DFT results

HfO2 in Pca21, Ta on Hf's site next to Zr on Hf's site, charge -1, spin 1, about C1 symmetry by r2SCAN on HSE06 geometries (remark: the electron may be partly the host's own) → net spin on all the Hf atoms 0.18 electrons, net spin on all the O atoms 0.51 electrons, net spin on all the Ta atoms 1.24 electrons, net spin on all the Zr atoms 0.07 electrons
zircon-type hafnium silicate, Si monovacancy, q = +2, S = 2, approx. Cs point group by DD-PBE0 on HSE06 geometries (remark: a lower, rearranged state exists; the state is in doubt) → net spin on all the Hf atoms -0.06 electrons, net spin on all the O atoms 4.07 electrons, net spin on all the Si atoms -0.01 electrons
HfZrO4 in Pc, La on Zr's site next to N on O's site, polar orthorhombic phase, Hf and Zr in alternate (001) planes, charge +1, spin 1/2, on the O site with 2 Hf and 2 Zr at a mean 2.19 Å, about C1 symmetry by DD-PBE0 on HSE06 geometries → net spin on all the Hf atoms 0.00 electrons, net spin on all the La atoms 0.00 electrons, net spin on all the N atoms 0.66 electrons, net spin on all the O atoms 0.34 electrons, net spin on all the Zr atoms 0.00 electrons